free-standing HfO₂ slab (parent phase: polar orthorhombic Pca21, orientation: (100), cation layers: 6), polar axis: c, adsorbed NH₃: 2 per face, cell area: 25 Å²; LDA on r2SCAN+rVV10 geometries (remark: not checked against measurements; it may have no barrier to the lower form; only metastable); γ_surf (mean of both faces, relative to the crystal and free NH3 at 0 K) 0.27 J/m2; formation energy relative to monoclinic P21/c bulk and gas-phase NH₃ at 0 K 119.2 meV per cation
free-standing ZrO₂ slab (parent phase: polar orthorhombic Pca21, orientation: (010), cation layers: 2), polar axis along c, 2 O per surface replaced by 2 F each, per 27 Å² cell; one-shot HSE06 on r2SCAN+rVV10 orbitals and geometries (remark: not checked against measurements; it may have no barrier to the lower form; only metastable); γ_surf (mean of both faces, relative to the crystal and free HF and H2O at 0 K) -0.92 J/m2; formation energy relative to bulk monoclinic P21/c and gas-phase HF and H₂O at 0 K -703.0 meV per cation
a free-standing (001) film of 6 cation layers cut from tetragonal (P42/nmc) Hf0.5Zr0.5O2, indexed on a 3.6 × 3.6 × 5.2 Å cell, Hf and Zr in alternate planes, with 1 × (O replaced by 2 Cl) on each face per 26 Å² cell; r2SCAN+rVV10 (remark: not checked against measurements; it may have no barrier to the lower form; only metastable); γ_surf (mean of both faces, relative to the crystal and free HCl and H2O at 0 K) 1.40 J/m2; formation energy relative to bulk monoclinic P21/c and gas-phase HCl and H₂O at 0 K 467.4 meV per cation; E − E_min (E_min: lowest energy found for this film) 202 meV per cation